The (221) facet of Ag-Zn compound AgZn₃ in Pm3̄m, #221 was studied in r²SCAN, where its work function Φ equals 4.4 eV.